Calculated properties

We ran r2SCAN meta-GGA on La2TcPt3Si4 in P-4m2 and found that its states at the Fermi level is 0.33 per eV per atom.
We ran r2SCAN meta-GGA on Hf4Ru5In in P4/mmm and found that its states at the Fermi level is 0.21 per eV per atom.
We ran r2SCAN meta-GGA on Sr2Ag3Zn4In in P-4m2 and found that its states at the Fermi level is 0.52 per eV per atom.
We ran r2SCAN meta-GGA on LaBi2O4Se in P4/mmm and found that its states at the Fermi level is 0.18 per eV per atom.
We ran r2SCAN meta-GGA on Y2RhCu in Amm2 and found that its states at the Fermi level is 0.71 per eV per atom.
We ran r2SCAN meta-GGA on NiPt6Si2 in C2/m and found that its states at the Fermi level is 0.46 per eV per atom.
When MoNi15Al4 in P4/mmm is calculated with r2SCAN meta-GGA, the states at the Fermi level is 0.48 per eV per atom.
When Pd5Sb in C2/m is calculated with r2SCAN meta-GGA, the states at the Fermi level is 0.49 per eV per atom.